{"compound": "Si", "space_group": "Fd-3m", "system": "recoiling Si atom, bonded to 4 Si, 144-atom cell at 0 K, kicked along [-1 -0.48 0.9], 16° from pointing at a bonded neighbour, on a line that passes 0.7 Å from the Si atom 2.3 Å ahead, one trajectory after a recoil of 14.3 eV", "method": "r2SCAN molecular dynamics", "recoil atom displacement after 3.43 fs [angstrom]": 0.34, "recoil atom displacement after 5.83 fs [angstrom]": 0.56, "recoil atom displacement after 8.54 fs [angstrom]": 0.77, "recoil atom displacement after 12.15 fs [angstrom]": 0.96, "recoil atom displacement after 17.54 fs [angstrom]": 1.09, "recoil atom displacement after 25.16 fs [angstrom]": 1.19}
{"compound": "cubic carborundum (SiC)", "space_group": "F-43m, No. 216", "system": "carbon recoil atom, 29.7 eV PKA bonded to 4 Si, 184-atom supercell, 0 K, recoil along [-0.08 -1 -0.75], 33° from the direction to a bonded neighbor, impact parameter 0.5 Å relative to the C atom 3.0 Å ahead, single trajectory", "method": "r2SCAN molecular dynamics", "recoil atom displacement after 24.18 fs [angstrom]": 2.89, "recoil atom displacement after 36.8 fs [angstrom]": 3.51, "recoil atom displacement after 54.89 fs [angstrom]": 3.88, "recoil atom displacement after 82.52 fs [angstrom]": 3.48, "recoil atom displacement after 121.45 fs [angstrom]": 2.99, "recoil atom displacement after 181.05 fs [angstrom]": 3.11}